{"formula": "monoclinic NaFeSe2O8", "sg": "C2/m, no. 12", "case": "substitutional chlorine impurity at the oxygen site (ClO) (site 3 of 3), 1 of 24 replaced", "xc": "r2SCAN", "lattice constant a [Å]": 8.338, "lattice constant b [Å]": 5.591, "lattice constant c [Å]": 7.284, "mean distance from the doped site to its nearest neighbour [Å]": 2.206, "change in volume per atom [%]": 5.924}
{"formula": "ScZrIn", "sg": "I4mm", "case": "(100) surface, 8.2 Å film", "xc": "vdW-DF2", "work function [eV]": 3.49}
{"formula": "monoclinic Mg-Sc-Ag compound Mg2Sc3Ag3", "sg": "C2/m, no. 12", "case": "neutral missing silver atom (VAg) (14-fold site), 32-atom host supercell, chemical potentials taken from the elemental phases", "xc": "r2SCAN", "formation energy [eV]": 1.40}
{"formula": "IrAuSn4", "sg": "P4/mmm", "xc": "r2SCAN", "density of states within about 0.2 eV of the Fermi level [states/eV per atom]": 0.338}
{"formula": "La5As4S", "sg": "I4/mmm", "xc": "vdW-DF-cx", "remark": "doubtful: it includes the strain energy of another functional's geometry", "formation energy [eV per atom]": -1.75}
{"formula": "tetragonal Mg-Ni-In compound MgNiIn5", "sg": "P4/mmm, no. 123", "case": "neutral missing indium atom (VIn) (11-fold site), 28-atom host supercell", "xc": "r2SCAN", "density of states within about 0.4 eV of the Fermi level [states/eV per atom]": 0.415}
{"formula": "orthorhombic ZrNbCN", "sg": "Pmm2, no. 25", "case": "substitutional selenium impurity at the nitrogen site (SeN) (next to 4 Nb and 2 Zr), 1 of 8 replaced", "xc": "r²SCAN+rVV10", "substitution energy [eV]": 3.13}
{"formula": "Mg2Ga", "sg": "P-62m", "case": "Li substituting for Mg (next to 6 Ga and 6 Mg), 1 in 24", "xc": "r²SCAN-L", "density of states within about 0.4 eV of the Fermi level [states/eV per atom]": 0.383}